First-principles data

Task: estimate the r²SCAN result for AsF₆Tl [No. 166].
Answer: net moment 0.0 μB/atom

Q: What does r²SCAN give for Ba₃O₉RaSr [No. 129]?
A: The net moment is 0.0 μB/atom.

Q: What does r2SCAN+rVV10 give for Lu₂O₂Se [No. 194]?
A: The net moment is 0.0 μB/atom.

Q: What does r²SCAN give for LiHg10Zn6RuO18 [P1] (remark: the magnetic order is undecided)?
A: The net moment is 0.1 μB/atom.

Task: estimate the r²SCAN result for Na₂O₉Ti₄ [No. 12].
Answer: net moment 0.0 μB/atom

Q: What does HSEsol give for rock-salt MgS [Fm-3m]?
A: The net moment is 0.0 μB/atom.

Task: estimate the r²SCAN result for AsGe [No. 107].
Answer: net moment 0.0 μB/atom

Q: What does r²SCAN give for As₂BaRu₂ [No. 70]?
A: The net moment is 0.0 μB/atom.

Q: What does r2SCAN+rVV10 give for Ga₂La₄O [No. 139]?
A: The net moment is 0.0 μB/atom.

Task: estimate the r²SCAN result for MoN₂ [No. 194].
Answer: net moment 0.0 μB/atom

Task: estimate the HSE result for Al₂BaN₆Si₂Sr [No. 26].
Answer: net moment 0.0 μB/atom

Q: What does r²SCAN give for Fe₃GaIr₂ [No. 71]?
A: The net moment is 1.6 μB/atom.